Computed values

With PBEsol on HSE06 geometries, we obtain for the Ir interstitial in GaN (gallium nitride) (charge +2, spin 1/2, about Cs symmetry, nucleus: Ir with 3 N at 1.74 to 2.18 Å and 4 Ga at 2.33 to 2.73 Å, part of the defect and with the most spin) (remark: transition-metal guests' couplings missed their lab check; this charge is never the stable one; the orbital term is left out, and may be large; the isotropic part lacks core polarization) an anisotropic ¹⁹³Ir hyperfine constant b (A∥ = a + 2b) of -17.2 MHz.
Calculations on the Ir interstitial in β-silicon nitride (charge +2, spin 1/2, about Ci symmetry, nucleus: Ir with 6 N at 2.26 to 2.54 Å, part of the defect and with the most spin) with hybrid DFT (HSE06) (remark: transition-metal guests' couplings missed their lab check; the orbital term is left out, and may be large; the isotropic part lacks core polarization; in a test radical the isotropic part was over 25% off the all-electron value) yield an anisotropic ¹⁹³Ir hyperfine constant b (A∥ = a + 2b) of 16.2 MHz.
With hybrid DFT (HSE06), we obtain for an Ir dopant on a Ti site in rutile titanium dioxide (charge +3, spin 1, about D2h symmetry, nucleus: Ir with 6 O at 1.88 to 1.89 Å, part of the defect and with the most spin) (remark: transition-metal guests' couplings missed their lab check; the ground state is unsure; the orbital term is left out, and may be large; the isotropic part lacks core polarization; in a test radical the isotropic part was over 25% off the all-electron value) an anisotropic ¹⁹³Ir hyperfine constant b (A∥ = a + 2b) of 8.58 MHz.